compound	system	theory	remark	result
Br2-induced oxidation in water of the In–As linkage in an In(OH)2(H2O)–AsH2 cluster representing InAs	with 3 extra water molecules treated explicitly, 1 mol L⁻¹ etchant, oxidation via a multistep mechanism	ωB97M-V/SMD//B3LYP-D4	this method missed its lab check; no saddle was found, so a constrained structure stands in for it; includes the metal's uptake of water; the metal may hold too few waters	electronic energy of the first transition state relative to the separated reactants (As-Br forms and Br-Br breaks) -64.7 kJ/mol; electronic energy of the second transition state relative to the separated reactants (As-Br forms and In-As breaks) -254.0 kJ/mol
Hf-O bond-breaking reaction in wet etching of Hf silicate by aqueous H3PO4 (cluster model HfF3-OSi(OH)3)	3 additional explicit water molecules, 1 M etchant, pathway in which the metal first binds the incoming group	ωB97M-V/SMD//B3LYP-D4	this method missed its lab check; no saddle was found, so a constrained structure stands in for it; includes the metal's uptake of water; the metal may hold too few waters; forms with a further bridge, which can be much lower, were left out	ΔE_elec of TS1 (Hf-O formation) vs. separated reactants -109.4 kJ/mol; relative electronic energy of TS4 (Hf–O bond breaking, separated reactants set to zero) -114.2 kJ/mol
the aqueous cleavage of the Si-O bond of SiF3-OSi(CH3)3 (a cluster model of a silylated oxide or low-k film) by OH⁻	3 further explicit waters, etchant at 1 mol/L, associative path	ωB97M-V/SMD//B3LYP-D4	this method missed its lab check; no saddle was found, so a constrained structure stands in for it	TS1 electronic energy relative to infinitely separated reactants (Si-O bond forming, H transferring) -27.2 kJ/mol
the aqueous cleavage of the Si-Si bond of SiH(OSiH3)(SiH3)-SiH3 (a cluster model of silicon's native oxide) by F⁻	3 further explicit waters, etchant at 1 mol/L, associative path	ωB97M-V/SMD//B3LYP-D4	this method missed its lab check; no saddle was found, so a constrained structure stands in for it	ΔE_elec of TS1 (Si-F formation) vs. separated reactants -22.1 kJ/mol; electronic energy of TS2 (Si–Si bond cleavage) relative to separated reactants -3.7 kJ/mol; electronic energy at the third saddle point (forming Si···O bond) with the separated reactants taken as zero -3.2 kJ/mol